First-principles data

At the transition-state theory on r2SCAN+rVV10 level, a lone Ru adatom on a single pseudomorphic Ru layer supported on Ir(111) (remark: not checked against measurements; the added element's arrangement is assumed) shows a hop frequency per pathway in the easiest direction at 25 °C of 20000 s⁻¹, a hop frequency per pathway in the easiest direction at 100 °C of 900000 s⁻¹, a hop frequency per pathway in the easiest direction at 250 °C of 6.8e+07 s⁻¹ and a hop frequency per pathway in the easiest direction at 400 °C of 7.5e+08 s⁻¹. According to transition-state theory on r2SCAN+rVV10 with PBEsol's prefactor, Ir_1 on Ru(10$\bar{1}$0) (remark: this method missed its lab check on barriers; the slab's magnetism may be an artefact) has a hop frequency per pathway in the easiest direction at 25 °C of 410 s⁻¹, a hop frequency per pathway in the easiest direction at 100 °C of 49000 s⁻¹, a hop frequency per pathway in the easiest direction at 250 °C of 1.1e+07 s⁻¹ and a hop frequency per pathway in the easiest direction at 400 °C of 2.3e+08 s⁻¹. At the transition-state theory on RPBE with r2SCAN+rVV10's prefactor level, an isolated Ti adatom on the bare TiN(100) surface (remark: the same calculation in r2SCAN+rVV10 missed its lab check on barriers; the program warned about an electronic state) shows a hop frequency per pathway in the easiest direction at 25 °C of 2.6e+07 s⁻¹, a hop frequency per pathway in the easiest direction at 100 °C of 2.5e+08 s⁻¹, a hop frequency per pathway in the easiest direction at 250 °C of 3.3e+09 s⁻¹ and a hop frequency per pathway in the easiest direction at 400 °C of 1.4e+10 s⁻¹. At the transition-state theory on r2SCAN+rVV10 with RPBE's prefactor level, a single Ru adatom on the Co(0001) surface whose outermost layer is one-quarter Pb (remark: not checked against measurements; the adatom is metastable, as it's lower once it enters or rearranges the surface; the added element's arrangement is assumed) shows a hop frequency per pathway in the easiest direction at 25 °C of 0.00031 s⁻¹, a hop frequency per pathway in the easiest direction at 100 °C of 0.48 s⁻¹, a hop frequency per pathway in the easiest direction at 250 °C of 2100 s⁻¹ and a hop frequency per pathway in the easiest direction at 400 °C of 220000 s⁻¹. At the transition-state theory on r2SCAN+rVV10 level, Mn_1 on Mo(110) (remark: this method missed its lab check on barriers) shows a hop frequency per pathway in the easiest direction at 25 °C of 5.9e+07 s⁻¹, a hop frequency per pathway in the easiest direction at 100 °C of 4.9e+08 s⁻¹, a hop frequency per pathway in the easiest direction at 250 °C of 5.4e+09 s⁻¹ and a hop frequency per pathway in the easiest direction at 400 °C of 2.1e+10 s⁻¹. At the transition-state theory on RPBE with PBEsol's prefactor level, one adsorbed rhodium atom on the (111) surface of Rh (remark: the same calculation in r2SCAN+rVV10 missed its lab check on barriers; functionals disagree on its spin; only a scale, as the barrier is under 3 kT) shows a hop frequency per pathway in the easiest direction at 250 °C of 1.3e+11 s⁻¹ and a hop frequency per pathway in the easiest direction at 400 °C of 2.4e+11 s⁻¹. At the transition-state theory on r2SCAN+rVV10 level, a single Ru adatom on the Ta(110) surface whose outermost layer is one-quarter Au (remark: not checked against measurements; the added element's arrangement is assumed) shows a hop frequency per pathway in the easiest direction at 25 °C of 4e-11 s⁻¹, a hop frequency per pathway in the easiest direction at 100 °C of 1.5e-06 s⁻¹, a hop frequency per pathway in the easiest direction at 250 °C of 0.26 s⁻¹ and a hop frequency per pathway in the easiest direction at 400 °C of 200 s⁻¹. According to transition-state theory on PBEsol, Ag_1 on Ti(0001) (remark: the same calculation in r2SCAN+rVV10 missed its lab check on barriers; the program warned about an electronic state; only a scale, as the barrier is under 3 kT) has a hop frequency per pathway in the easiest direction at 25 °C of 3e+11 s⁻¹, a hop frequency per pathway in the easiest direction at 100 °C of 4.2e+11 s⁻¹, a hop frequency per pathway in the easiest direction at 250 °C of 6.2e+11 s⁻¹ and a hop frequency per pathway in the easiest direction at 400 °C of 7.7e+11 s⁻¹. At the transition-state theory on PBEsol with r2SCAN+rVV10's prefactor level, a single Mo adatom on a coherently strained Nb bilayer on a substrate of W(110) (remark: not checked against measurements; the added element's arrangement is assumed) shows a hop frequency per pathway in the easiest direction at 25 °C of 6.5e+07 s⁻¹, a hop frequency per pathway in the easiest direction at 100 °C of 5e+08 s⁻¹, a hop frequency per pathway in the easiest direction at 250 °C of 5.1e+09 s⁻¹ and a hop frequency per pathway in the easiest direction at 400 °C of 1.8e+10 s⁻¹. At the transition-state theory on PBEsol with r2SCAN+rVV10's prefactor level, a single Mo adatom on one layer of pseudomorphic Zn on Cu(111) (remark: not checked against measurements; functionals disagree on its spin; the added element's arrangement is assumed) shows a hop frequency per pathway in the easiest direction at 25 °C of 84000 s⁻¹, a hop frequency per pathway in the easiest direction at 100 °C of 2.6e+06 s⁻¹, a hop frequency per pathway in the easiest direction at 250 °C of 1.3e+08 s⁻¹ and a hop frequency per pathway in the easiest direction at 400 °C of 1.1e+09 s⁻¹. At the transition-state theory on RPBE with r2SCAN+rVV10's prefactor level, a single Co adatom on bare CoSi2(111), ending in a Si-Co-Si trilayer (remark: the same calculation in r2SCAN+rVV10 missed its lab check on barriers) shows a hop frequency per pathway in the easiest direction at 25 °C of 6.7e-17 s⁻¹, a hop frequency per pathway in the easiest direction at 100 °C of 4.8e-11 s⁻¹, a hop frequency per pathway in the easiest direction at 250 °C of 0.00023 s⁻¹ and a hop frequency per pathway in the easiest direction at 400 °C of 1.2 s⁻¹. At the transition-state theory on rev-vdW-DF2 with r2SCAN+rVV10's prefactor level, a single Ta adatom on bare AlN(10-10) (remark: the same calculation in r2SCAN+rVV10 missed its lab check on barriers; assumes that the spin changes freely along the path) shows a hop frequency per pathway in the easiest direction at 25 °C of 0.071 s⁻¹, a hop frequency per pathway in the easiest direction at 100 °C of 43 s⁻¹, a hop frequency per pathway in the easiest direction at 250 °C of 64000 s⁻¹ and a hop frequency per pathway in the easiest direction at 400 °C of 3.7e+06 s⁻¹. At the transition-state theory on rev-vdW-DF2 with r2SCAN+rVV10's prefactor level, an isolated Co adatom on the bare GaAs(110) surface (remark: the same calculation in r2SCAN+rVV10 missed its lab check on barriers; it lies within the top layers, so is no ordinary adatom; assumes that the spin changes freely along the path) shows a hop frequency per pathway in the easiest direction at 25 °C of 180 s⁻¹, a hop frequency per pathway in the easiest direction at 100 °C of 21000 s⁻¹, a hop frequency per pathway in the easiest direction at 250 °C of 4.7e+06 s⁻¹ and a hop frequency per pathway in the easiest direction at 400 °C of 9.5e+07 s⁻¹. At the transition-state theory on r2SCAN+rVV10 level, a single Rh adatom on bare ZrN(100) (remark: this method missed its lab check on barriers; the program warned about an electronic state) shows a hop frequency per pathway in the easiest direction at 25 °C of 0.0080 s⁻¹, a hop frequency per pathway in the easiest direction at 100 °C of 5.9 s⁻¹, a hop frequency per pathway in the easiest direction at 250 °C of 11000 s⁻¹ and a hop frequency per pathway in the easiest direction at 400 °C of 710000 s⁻¹. At the transition-state theory on r2SCAN+rVV10 level, Pt/α-Al$_2$O$_3$(0001) (single adatom, clean surface) (remark: this method missed its lab check on barriers; the program warned about an electronic state) shows a hop frequency per pathway in the easiest direction at 25 °C of 1600 s⁻¹, a hop frequency per pathway in the easiest direction at 100 °C of 110000 s⁻¹, a hop frequency per pathway in the easiest direction at 250 °C of 1.4e+07 s⁻¹ and a hop frequency per pathway in the easiest direction at 400 °C of 2e+08 s⁻¹. At the transition-state theory on RPBE with r2SCAN+rVV10's prefactor level, Mn_1 on Al(111) (remark: the same calculation in r2SCAN+rVV10 missed its lab check on barriers; only a scale, as the barrier is under 3 kT) shows a hop frequency per pathway in the easiest direction at 25 °C of 5.9e+11 s⁻¹, a hop frequency per pathway in the easiest direction at 100 °C of 7.7e+11 s⁻¹, a hop frequency per pathway in the easiest direction at 250 °C of 1e+12 s⁻¹ and a hop frequency per pathway in the easiest direction at 400 °C of 1.2e+12 s⁻¹. According to transition-state theory on RPBE with r2SCAN+rVV10's prefactor, Cu_1 on Au(111) (remark: the same calculation in r2SCAN+rVV10 missed its lab check on barriers; only a scale, as the barrier is under 3 kT) has a hop frequency per pathway in the easiest direction at 250 °C of 2.7e+11 s⁻¹ and a hop frequency per pathway in the easiest direction at 400 °C of 4.5e+11 s⁻¹.